{"compound": "gallium(III) phosphide (GaP)", "system": "V_P–Mg_Ga center, charge -1, spin 1/2, about Cs symmetry, nucleus: P with 4 Ga at 2.36 to 2.41 Å, 2.41 Å from the atom with the most spin", "method": "PBEsol on HSE06 geometries", "net spin on the atom (in its Voronoi cell) [electrons]": 0.031}
{"compound": "pristine rutile TiO₂(110)", "system": "recoil ejection of O from the surface, 1.15 nm² slab at 0 K, outermost O launched along the outward normal, 2 bonds to substrate Ti", "method": "r2SCAN", "mean length of its O-Ti bonds to the surface (before the kick) [Å]": 1.83, "Bader charge of the kicked O (before the kick) [e]": -1.00, "mean Bader charge of the Ti bonded to it (before the kick) [e]": 2.25}
{"compound": "the reaction N2H4* → 2 NH2* on Ru(0001) precovered with 1.9 chd per nm²", "system": "1.59 nm² cell, chd: 1,3-cyclohexadiene", "method": "r2SCAN+rVV10//rev-vdW-DF2", "remark": "not checked against measurements", "reaction energy (each species adsorbed separately) [eV]": -2.01}
{"compound": "amorphous oxide of In and Ga in the atomic ratio 3:1", "system": "O atom (neighbours In at 2.06 Å (which has 5 O), In at 2.09 Å (4 O), In at 2.14 Å (6 O); 3.53 Å from the defect) at an O vacancy (charge +2; the missing O was bonded to 3 In; nearest metals In at 2.5 Å, In at 2.6 Å, In at 2.9 Å, Ga at 3.1 Å and In at 3.2 Å), broadened by 1 eV, energy scale aligned to the experimental peak of ZnO", "method": "r2SCAN with half a core hole", "remark": "not checked against measurements; a learned potential made the glass; includes a lasting rearrangement of the glass", "peak cross-section of the O K-edge absorption (1st of 6 peaks) [Mb]": 1.04, "peak cross-section of the O K-edge absorption (2nd of 6 peaks) [Mb]": 0.86, "peak cross-section of the O K-edge absorption (3rd of 6 peaks) [Mb]": 0.65, "peak cross-section of the O K-edge absorption (4th of 6 peaks) [Mb]": 0.63, "peak cross-section of the O K-edge absorption (5th of 6 peaks) [Mb]": 0.45, "peak cross-section of the O K-edge absorption (6th of 6 peaks) [Mb]": 0.50}
{"compound": "third intermediate in the aqueous cleavage of the Si-O bond of Si(OSiH₃)F₂-OSiH₃ (a cluster model of SiO₂) by F⁻", "system": "2 further explicit waters, etchant at 1 mol/L, associative path; at this point: adduct", "method": "B3LYP-D4/C-PCM", "Si-O distance (bond to the leaving group) [Å]": 1.966}
{"compound": "wurtzite GaN", "space_group": "P63mc", "system": "B on Ga's site next to Ca on Ga's site, net spin 2 μB at charge +1 and 1 μB at charge 0", "method": "HSE06", "remark": "the same atoms are lower as another defect; such values missed their lab check", "effective phonon energy (charge +1, along the +1/0 configuration coordinate) [meV]": 30, "relaxation energy (charge 0, from the geometry of charge +1) [eV]": 0.63, "Huang Rhys factor (charge 0, from the geometry of charge +1)": 16, "effective phonon energy (charge 0, along the +1/0 configuration coordinate) [meV]": 35, "emission width at 0 K (electron capture at charge +1) [eV]": 0.41}
{"compound": "Co replacing Ru at the Σ7 (321) symmetric tilt boundary about [1̄11] in CsCl-type RuAl", "system": "solute coverage of one atom per 1.00 nm²", "method": "RPBE", "remark": "not checked against measurements", "Rice-Wang change in the work of separation per solute atom (negative if embrittling) (solute at its most stable site on either fracture surface) [eV]": 0.06}
{"compound": "added hydrogen atom in amorphous TaC", "system": "no ZPVE, mean of per-cell values", "method": "PBEsol on rescaled r2SCAN geometries", "remark": "not checked against measurements; for H in metallic glasses such barriers are mostly above the measured ones; a learned potential made the glass", "activation energy of permeation (per atom, from H2 gas) [eV]": 0.90}
{"compound": "α-cristobalite SiO2(101) with 2.4 OSiMe3 and 2.4 OH per nm²", "system": "N atom (in a molecule with no bond to the surface; bonded to N and C) of intact adsorbed benzotriazole, coverage 0.61 per nm²", "method": "HSE06 ΔSCF on r2SCAN+rVV10 geometries", "remark": "not checked against measurements; one of several forms of this termination", "core-level N 1s binding-energy shift (relative to N bonded to N and C in gaseous benzotriazole) [eV]": -0.67}
{"compound": "amorphous oxide of Ga and Zn in the atomic ratio 5:1", "system": "O atom (bonded to 3 Ga; 3.89 Å from the defect) at an O vacancy with one H 2.4 Å away (charge -1; as H on metal; the missing O was bonded to 2 Ga and 1 Zn; the metals nearest to the vacant site are Ga at 1.5 Å, Zn at 1.7 Å, Ga at 2.1 Å, Ga at 2.6 Å and Ga at 2.9 Å)", "method": "r2SCAN", "remark": "not checked against measurements; a learned potential made the glass; metals trap two of the electrons; without the cell's charged background, about 0.2 eV higher per unit of positive charge; with the core hole its sign may differ", "initial-state O 1s binding-energy shift (relative to its element's mean in the defect-free film) [eV]": 0.16, "initial-state O 1s binding-energy shift (relative to the same atom without the defect) [eV]": 0.01}
{"compound": "TiSi₂O₆ glass", "system": "one Ar atom, at one cell's bottleneck, in a ring of 2 Ti, 4 Si and 6 O atoms, centred 1.86 Å from the nearest atom of the undisturbed glass, closest contact Ar to O 2.66 Å, at the transition state", "method": "r2SCAN+rVV10", "remark": "a learned potential made the glass", "harmonic wavenumber of the guest with the glass held still (highest mode) [cm-1]": 260, "harmonic wavenumber of the guest with the glass held still (2nd highest mode) [cm-1]": 200}
{"compound": "amorphous oxide of Ga and Zn in the atomic ratio 1:5", "system": "Zn atom (bonded to 4 O; 3.49 Å from the defect) at an O vacancy holding one H (charge -1; as H on metal; the missing O was bonded to 4 Zn; nearest metals Zn at 1.6 Å, Zn at 1.8 Å, Zn at 1.8 Å, Zn at 2.5 Å and Zn at 3.4 Å)", "method": "r2SCAN", "remark": "not checked against measurements; a learned potential made the glass; metals trap two of the electrons, and in HSE06 such forms are almost never as stable as charge +1; without the cell's charged background, about 0.2 eV higher per unit of positive charge; with the core hole its sign may differ", "initial-state Zn 1s binding-energy shift (relative to its element's mean in the defect-free film) [eV]": -0.05, "initial-state Zn 1s binding-energy shift (relative to the same atom without the defect) [eV]": -0.07}
{"compound": "O vacancy with added OH near the interface of SiO2 on Si0.75Ge0.25(001) strained to Si", "system": "0.3 Å deep in Si₀.₇₅Ge₀.₂₅, measured from interface 1", "method": "HSE06", "remark": "one site in one model; shallow levels aren't counted; a lower structure may be missing", "stable charge across the gap of Si0.75Ge0.25 [e]": 1}
{"compound": "an O vacancy near the interface of SiO2 on 4H-SiC(1-100)", "system": "2.0 Å into the amorphous SiO2 from interface 1, at a site bonded to 2 Si", "method": "HSE06", "remark": "one site in one model", "net spin moment (charge state +2) [μB]": 0.00, "shortest distance across the vacancy, Si-Si (charge state +2) [Å]": 4.12}
{"compound": "SiBrN(CH₃)₂* → SiN(CH₃)₂* + Br* on the Si/Ti-terminated C54-TiSi₂(131) surface (lattice parameters a < b < c)", "method": "harmonic transition-state theory on r2SCAN+rVV10//rev-vdW-DF2", "remark": "the same calculation in rev-vdW-DF2 missed its lab check on barriers; an earlier saddle may be higher", "log10 of the backward rate constant in s⁻¹ (300 °C, per site at unit coverages)": -0.1}
{"compound": "an adlayer of MoCp on Mo(110)", "system": "1.75 nm² cell", "method": "rev-vdW-DF2", "remark": "a lone adsorbate has a lower form", "work function (0.6 per nm²) [eV]": 4.57, "mean Bader charge per adsorbate (0.6 per nm²) [e]": 0.08}